formula & system & theory & remark & reaction energy ΔE$_{r}$ (E$_{FS}$ − E$_{IS}$) [eV] \\
\hline
oxygen vacancy near the Al$_{2}$O$_{3}$/Ge(001) interface & 0.4 Å into the amorphous Al2O3 from interface 1, the upper (001) face of Ge against Al2O3, total charge 0, reaction: among the atoms of the O vacancy + H2, a step that breaks Ge-H, Ge-H and Al-O and forms Ge-H, Ge-H, Ge-O, O-Al, Al-O and Al-H & DFT-r2SCAN & one path at one site in one model; not checked against measurements & 0.44 \\
regular O atom near the interface of amorphous Al2O3 on β-Ga2O3(-201) & 1.1 Å into the amorphous Al2O3 from interface 1, total charge +1, reaction: O-H → H on another O, sought towards the channel's middle & DFT-r2SCAN & one path at one site in one model; the start is hardly a minimum; the end is hardly a minimum; not checked against measurements & -0.02 \\
As_2O≡Ga• defect near the interface of Al$_{2}$O$_{3}$ on cation-ended In$_{0.5}$Ga$_{0.5}$As(001) & 0.5 Å into the In0.5Ga0.5As from interface 2, the lower cation-terminated (001) face of In0.5Ga0.5As against Al2O3, total charge 0, reaction: Ga-H + H2O → Ga-OH + H2 & HISS & one path at one site in one model; an end point may not be fully relaxed; the path dips below its end; the products have a lower arrangement; not checked against measurements & 0.44 \\
host Ga-O bond close to the interface of an amorphous HfO$_{2}$ film on amorphous InGa$_{3}$Zn$_{2}$O$_{8}$ & 2.2 Å into the amorphous InGa3Zn2O8 from interface 1, total charge 0, reaction: Ga-O + NH3 → Ga-NH2 + H-O & HISS & one path at one site in one model; an end point may not be fully relaxed; the end is hardly a minimum; the products have a lower arrangement; not checked against measurements & 1.20 \\
Ga DB backed by three N atoms near the GaN(1$\bar{1}$00)/SiO$_{2}$ interface & 0.7 Å into the GaN from interface 1, total charge 0, reaction: Ga• + H2 → Ga-H + H & r²SCAN+rVV10 & one path at one site in one model; the end was held apart, and is no minimum; not checked against measurements & 0.93 \\
an O vacancy near the interface of SiO2 on Si(001) & 0.0 Å into the Si from interface 1, total charge 0, reaction: Si-Si + H2 → Si-H + H-Si & DFT-r2SCAN & one path at one site in one model; the reactants have a lower arrangement; the products have a lower arrangement; not checked against measurements & -0.23 \\
host Al-O bond close to the interface of an amorphous Al$_{2}$O$_{3}$ film on amorphous In$_{3}$GaZn$_{2}$O$_{8}$ & 0.0 Å into the amorphous Al2O3 from interface 1, total charge 0, reaction: among the atoms of Al-O + H2, a step that breaks In-O, In-O, Zn-O, O-Al, O-Al, Al-O and H-H and forms Ga-H, Ga-O, In-H, Zn-O, Zn-O, O-Al, O-H and Al-O & DFT-HSE06 & one path at one site in one model; may include a change elsewhere in the stack; not checked against measurements & 0.36 \\
regular network O atom close to the interface of amorphous Al$_{2}$O$_{3}$ on amorphous InGaZnO$_{4}$ & 1.4 Å into the amorphous Al2O3 from interface 2, total charge +1, reaction: among the atoms of O-H, a step that breaks In-O, In-O, In-O, Zn-O, O-Al, O-H, Al-O and Al-O and forms In-O, In-O, In-O, O-Al, O-Al and O-H & DFT-HSE06 & one path at one site in one model; may include a change elsewhere in the stack; the products have a lower arrangement; not checked against measurements & 0.85 \\
O vacancy near the amorphous SiO$_{2}$/amorphous InGaZnO$_{4}$ interface & 6.3 Å into the amorphous InGaZnO4 from interface 2, total charge +2, reaction: H in the O vacancy + H on a nearby anion → the vacancy + H2 & HISS & one path at one site in one model; the end is hardly a minimum; the reactants have a lower arrangement; not checked against measurements & 0.67 \\
threefold-coordinated N with a dangling bond (bonded to three Ga) near the Si$_{3}$N$_{4}$/GaN(1$\bar{1}$00) interface & 1.0 Å into the GaN from interface 2, total charge 0, reaction: N• + H2 → N-H + H & DFT-r2SCAN & one path at one site in one model; the start was held apart, and is no minimum; not checked against measurements & -1.00 \\
SiO$_{2}$ layer on Si$_{0.75}$Ge$_{0.25}$(001) strained to match silicon in-plane & Si dangling bond (backed by two Si and one Ge, a model of the Pb1 centre) near the interface, 1.0 Å into the Si0.75Ge0.25 from interface 1, total charge 0, reaction: Si-H + HF → Si-F + H2 & DFT-r2SCAN & one path at one site in one model; the reactants have a lower arrangement; the products have a lower arrangement; not checked against measurements & 0.02 \\
2Ga+1Al-backed N dangling-bond trap near Si$_{3}$N$_{4}$ on polar-face Al$_{0.25}$Ga$_{0.75}$N & 0.8 Å into the Al0.25Ga0.75N from interface 2, the N face, (000-1), of Al0.25Ga0.75N against Si3N4, total charge 0, reaction: N• + H2 → N-H + H & DFT-HSE06 & one path at one site in one model; the released atom ends up bonded, not free; not checked against measurements & -0.55 \\
host Ga-O bond close to the interface of an amorphous HfO$_{2}$ film on amorphous InGaZnO$_{4}$ & 1.4 Å into the amorphous InGaZnO4 from interface 1, total charge 0, reaction: among the atoms of Ga-O + H2, a step that breaks Ga-H, Ga-H and O-H and forms Ga-H, Ga-H and O-H & DFT-HSE06 & one path at one site in one model; not checked against measurements & -0.41 \\
O vacancy near the interface of HfO$_{2}$/SiO$_{2}$ on the Si(001) substrate & 0.3 Å into the Si from interface 1, the upper (001) face of Si against SiO2, total charge 0, reaction: Si-Si + HF → Si-F + H-Si & HISS & one path at one site in one model; not checked against measurements & -0.45 \\
host In-O bond close to the interface of an amorphous HfO$_{2}$ film on amorphous In$_{3}$GaZn$_{2}$O$_{8}$ & 2.3 Å into the amorphous In3GaZn2O8 from interface 1, total charge 0, reaction: among the atoms of In-O + HF, a step that breaks O-H and forms O-H & DFT-HSE06 & one path at one site in one model; not checked against measurements & 0.43 \\
near-interface Ge dangling bond with three Ge back-bonds at GeO$_{2}$/Ge(001) & 1.5 Å into the Ge from interface 2, total charge 0, reaction: Ge• + HF → Ge-F + H & r²SCAN+rVV10 & one path at one site in one model; the released atom ends up bonded, not free; the reactants have a lower arrangement; not checked against measurements & 0.58 \\
regular Si-O bond near the interface of SiO2 on the polar faces of 4H-SiC & 0.1 Å into the amorphous SiO2 from interface 1, the Si face, (0001), of 4H-SiC against SiO2, total charge 0, reaction: Si-O + H2O → Si-OH + H-O & r²SCAN+rVV10 & one path at one site in one model; the bonds that change differ from those named; not checked against measurements & 5.00 \\
a Si dangling bond (backed by two Si and one Ge) near the interface of HfO2/SiO2 on Si0.75Ge0.25(001) strained to Si & 0.4 Å into the Si0.75Ge0.25 from interface 1, the upper (001) face of Si0.75Ge0.25 against SiO2, total charge 0, reaction: among the atoms of Si• + HF, a step that breaks Ge-Si, Hf-F and O-H and forms Si-F and Si-H & LC-ωPBE & one path at one site in one model; not checked against measurements & 0.97 \\
host Si-O bond close to the interface of an amorphous HfO$_{2}$ film on amorphous SiO$_{2}$ & 1.3 Å into the amorphous SiO2 from interface 1, total charge 0, reaction: Si-O + HF → Si-F + H-O & DFT-r2SCAN & one path at one site in one model; an end point may not be fully relaxed; the path dips below its start; not checked against measurements & 1.19 \\
As dangling bond (backed by two Ga and one As) near the interface of Al2O3 on As-terminated GaAs(001) & 1.2 Å into the GaAs from interface 1, the upper As-terminated (001) face of GaAs against Al2O3, total charge 0, reaction: As• + H2 → As-H + H & HISS & one path at one site in one model; the dangling bond's spin starts on another atom; the released atom ends up bonded, not free; not checked against measurements & 0.04 \\
O vacancy near the amorphous HfO$_{2}$/amorphous Al$_{2}$O$_{3}$ interface & 0.9 Å into the amorphous HfO2 from interface 1, total charge 0, reaction: among the atoms of the O vacancy + H2, a step that breaks Hf-H, Hf-H and Al-H and forms Hf-H, Hf-H and Al-H & r²SCAN+rVV10 & one path at one site in one model; not checked against measurements & 0.00 \\
an O vacancy near the interface of Al2O3 on Al0.25Ga0.75N(0001) & 0.8 Å into the amorphous Al2O3 from interface 1, the Ga face, (0001), of Al0.25Ga0.75N against Al2O3, total charge 0, reaction: the O vacancy + H2 → 2 H on its cations & DFT-HSE06 & one path at one site in one model; an end point may not be fully relaxed; the path dips below its end; the products have a lower arrangement; not checked against measurements & -0.30 \\